Simulation summary

Calculations on orthorhombic Sr2Rh3 in No. 64 with r²SCAN yield an elastic modulus c44 of 32.7 GPa, an elastic modulus c55 of 41.0 GPa and an elastic modulus c66 of 24.9 GPa.
Calculations on tetragonal ScNiAl5 in No. 123 with r²SCAN (remark: metallic, and in good metals electrons carry most of the heat) yield a Pugh ratio (K/G) of 1.38, a longitudinal elastic wave velocity (vl) of 7.69 km/s, a transverse acoustic velocity of 4.67 km/s, an average sound speed v_avg of 5.16 km/s, a Debye temp. of 609 K and a κph,min of 1.5 W/(m·K).